First-principles data

Calculations on PdHCl$_6$ in C2/m, No. 12 with rMS-RPBEl yield a density of states within about 0.2 eV of the Fermi level of 1.311 states/eV per atom. With rVV10, we obtain for Au$_4$InSn$_2$Sb in I4/mmm, No. 139 a density of states within about 0.2 eV of the Fermi level of 0.456 states/eV per atom. Calculations on LaNiO$_3$ in P4/mbm, No. 127 with r2SCAN+rVV10 yield a density of states within about 0.2 eV of the Fermi level of 0.117 states/eV per atom, a spin polarisation near the Fermi level of 99.43 % and a largest spin moment on one atom of 1.013 μB. With rVV10, we obtain for CoPt$_2$In$_3$ in P$\bar{3}$m1, No. 164 a density of states within about 0.2 eV of the Fermi level of 0.556 states/eV per atom, a spin polarisation near the Fermi level of -34.64 %, a largest spin moment on one atom of 1.351 μB, a magnetocrystalline anisotropy (positive for an easy axis) of -0.018 meV/atom, a magnetocrystalline anisotropy per volume (positive for an easy axis) of -0.159 MJ/m³ and an orbital moment of the most magnetic element of 0.080 μB.